Calculations on tetragonal Cu₂PdLa₅ in I4/mcm, no. 140 with r²SCAN yield a mean Bader charge on lanthanum atoms of 0.89 e, a mean Bader charge on palladium atoms of -1.94 e and a mean Bader charge on copper atoms of -1.27 e.
Calculations on monoclinic NbCoRbS₃ in P2₁/m, no. 11 with r²SCAN yield a Bader volume averaged over Rb sites of 26.3 Å3, a Bader volume averaged over Co sites of 11.6 Å3, a Bader volume averaged over Nb sites of 12.5 Å3 and a Bader volume averaged over S sites of 26.0 Å3.